Ta2TiMoP4 [P3m1] / GGA-PBEsol / elastic stiffness constant C33: 407.5 GPa / elastic stiffness constant C44: 192.5 GPa / Poisson's ratio (Hill): 0.241 / longitudinal wave speed c_L in a polycrystal: 6.465 km/s / transverse acoustic velocity v_T in polycrystalline form: 3.776 km/s / Debye temperature from elastic constants: 505.8 K
Pd3Cu2Ge [Cmmm], -3% uniaxial strain along [010] / HSE (remark: without LO-TO splitting) / highest Γ-point phonon frequency: 216 cm-1
Ba6ZrTe3Se5 [Fmm2] / SG4 / enthalpy of formation: -1.71 eV/atom
ordered ZnGeP1.5Sb0.5 [C2] / r²SCAN (remark: without LO-TO splitting) / highest Γ-point phonon frequency: 371 cm-1
ordered AuTe0.5S0.5 [Cmc21] / PET-MAD-S 1.6 (machine-learned potential) / enthalpy of formation: 0.07 eV/atom
Ba2Al3Ge [P-6m2] / SevenNet-0 (machine-learned potential) / enthalpy of formation: -0.37 eV/atom
TiIr2Ga [I4/mmm] / MACE-MPA-0 (machine-learned potential) / lowest q = 0 optical phonon frequency ν_opt (minus sign if imaginary): 93.81 cm-1
Te [Pm-3m] / HSE / electronic density of states near the Fermi level (within about 0.2 eV): 0.441 states/eV per atom / average electron speed at the Fermi level: 19.60 10⁵ m/s
Pd2RhAl3 [P-3m1] / GGA-PBEsol / incompressibility: 184 GPa
GaSb2BAs4 [P3m1] / PET-OMAD-S (machine-learned potential) / V/N: 24.1 Å³ per atom
La2SeF2Cl2 [R-3m], -2.4% uniaxial strain along [1-100] / r²SCAN+D3(BJ) / c: 31.38 Å / density ρ: 4.921 g/cm³ / mean NN distance: 2.642 Å / shortest La nearest-neighbour distance: 2.375 Å / maximum first-shell La–neighbour separation r_max: 2.421 Å / avg. transverse strain ε_T: 0.892 %
AuVO3 [Cm] / r²SCAN / incompressibility: 68 GPa